First-principles data

## WSSe, sheet
HSE06@PBE results
remark: doubtful
ionization potential: 5.95 eV

## Ti3B2Si [#194]
DFT (PBEsol) results
V/N: 12.9 Å3/atom

## ordered Ga1.5Al0.5AsBi [#8], using the Ga3AlAs2Sb2 cell parameters
HSE06 hybrid DFT results
remark: doubtful: the step to a band edge, which was taken from another method's bands, may not hold here
calculated band gap: 0.00 eV

## rock salt ScP [#225]
SevenNet-0 (machine-learned potential) results
remark: without LO-TO splitting
highest-frequency Γ mode without LO–TO splitting: 254 cm^-1

## ordered MgSn0.5Ge0.5O3 [#146]
DFT (PBE) results
orientationally averaged effective hole mass (harmonic average): 1.912 m_e

## InAl2P3 [#36], ε_biax = -2.25% in the (001) plane
CHGNet 0.3.0 (machine-learned potential) results
energy relative to the unstrained structure: 4.074 meV per atom
average in-plane stress (σxx + σyy)/2 (tensile > 0): -1.484 GPa

## ordered GeS0.4Se0.4Te0.2 [#166]
PET-OMat-S (machine-learned potential) results
bulk elastic modulus: 55 GPa

## CoPd6Si [#123]
DFT (PBE) results
calculated band gap: 0.00 eV